We ran r2SCAN+rVV10 shifted to the HSE06 gap on KCeAlS4 in P21/m and found that its n(0) is 2.58, its high-frequency dielectric constant is 6.64, its n at 589 nm is 3.04, its static electronic birefringence is 0.343, its Δn at 589 nm is 0.527 and its energy at which direct absorption first reaches 1 per micrometre is 1.33 eV. We ran r2SCAN+U+rVV10 shifted to the HSE06 gap on Na6MnI2Br6 in Fm-3m and found that its n(0) is 1.75, its high-frequency dielectric constant is 3.05, its n at 589 nm is 1.78, its constringence is 32, its energy at which direct absorption first reaches 1 per micrometre is 5.30 eV and its theoretical absorption threshold measured from the band-gap energy is 0.52 eV. When C4H16CoN11O3 in C2/c is calculated with r2SCAN+rVV10 shifted to the HSE06 gap, the n(0) is 1.78, the high-frequency dielectric constant is 3.16, the n at 589 nm is 1.82, the static electronic birefringence is 0.258, the Δn at 589 nm is 0.299 and the constringence is 25. We ran r2SCAN+rVV10 shifted to the HSE06 gap on KHfS3 in C2/c and found that its n(0) is 2.27, its high-frequency dielectric constant is 5.16, its n at 589 nm is 2.43, its static electronic birefringence is 0.175, its Δn at 589 nm is 0.258 and its energy at which direct absorption first reaches 1 per micrometre is 2.76 eV. When C28H32N2Si2 in P-1 is calculated with r2SCAN+rVV10 shifted to the HSE06 gap, the n(0) is 1.84, the high-frequency dielectric constant is 3.39, the n at 589 nm is 1.95, the static electronic birefringence is 0.584, the Δn at 589 nm is 0.790 and the energy at which direct absorption first reaches 1 per micrometre is 3.23 eV. We ran r2SCAN+rVV10 shifted to the HSE06 gap on Cs2GeOS2 in C2/m and found that its n(0) is 1.85, its high-frequency dielectric constant is 3.42, its n at 589 nm is 1.89, its static electronic birefringence is 0.185, its Δn at 589 nm is 0.214 and its constringence is 26. When NaTl3Np3S8 in R-3m is calculated with r2SCAN+rVV10 shifted to the HSE06 gap, the n(0) is 2.54, the high-frequency dielectric constant is 6.45, the n at 589 nm is 2.80, the static electronic birefringence is 0.112, the Δn at 589 nm is 0.232 and the energy at which direct absorption first reaches 1 per micrometre is 2.31 eV. We ran r2SCAN+U shifted to the HSE06 gap on CaMgCoF6 in P-31c and found that its n(0) is 1.44, its high-frequency dielectric constant is 2.07, its n at 589 nm is 1.45, its static electronic birefringence is 0.015, its Δn at 589 nm is 0.016 and its constringence is 92. When Rb3TlPu2O9 in P-3m1 is calculated with r2SCAN shifted to the HSE06 gap, the n(0) is 2.55, the high-frequency dielectric constant is 6.52, the n at 589 nm is 3.57, the static electronic birefringence is 0.027, the Δn at 589 nm is 0.474 and the energy at which direct absorption first reaches 1 per micrometre is 1.83 eV. We ran r2SCAN shifted to the HSE06 gap+SOC on PbMgSi2O6 in C2/c and found that its n(0) is 1.86, its high-frequency dielectric constant is 3.46, its n at 589 nm is 1.89, its static electronic birefringence is 0.066, its Δn at 589 nm is 0.073 and its constringence is 36. When Sr3Co2NbO9 in C2 is calculated with r2SCAN+U shifted to the HSE06 gap, the n(0) is 2.88, the high-frequency dielectric constant is 8.30, the n at 589 nm is 2.68, the static electronic birefringence is 0.818, the Δn at 589 nm is 1.305 and the energy at which direct absorption first reaches 1 per micrometre is 1.23 eV. We ran r2SCAN+rVV10 shifted to the HSE06 gap on Cs2(SH)Cl in P4/nmm and found that its n(0) is 1.75, its high-frequency dielectric constant is 3.07, its n at 589 nm is 1.78, its static electronic birefringence is 0.034, its Δn at 589 nm is 0.035 and its constringence is 37.